When an F atom (bonded to B; one of 3 alike) of intact adsorbed BF3 on α-quartz SiO2(0001) with 9.7 geminal silanols per nm² (coverage 0.70 per nm²) is calculated with r2SCAN+rVV10, the bond distance R(F–B) is 1.37 Å and the vertical distance above the highest heavy atom of the adsorbate-free surface is 1.4 Å. We ran r2SCAN+rVV10 on an F atom (bonded to B; one of 3 alike) of intact adsorbed BF3 on OH- and H-passivated Si(100)-2×1 (one of each per dimer, OH lining one side of the row and H the other) (coverage 0.85 × 10¹⁴ cm⁻²) and found that its bond distance R(F–B) is 1.38 Å and its vertical distance above the highest heavy atom of the adsorbate-free surface is -0.1 Å.